Formula & Symmetry & Functional & Remark & Enthalpy of formation [eV atom⁻¹] \\
\hline
BeS4Te2Zn5 & P3m1 & DFT-r2SCAN & - & -0.8 \\
MoNiTi2 & P4/mmm & DFT-PBEsol & - & -0.3 \\
C4SiTaTi6 & P-6m2 & DFT-r2SCAN & - & -0.8 \\
Ge2MnSe4 & R-3m & DFT-r2SCAN & doubtful: it includes the strain energy of another functional's geometry & -0.4 \\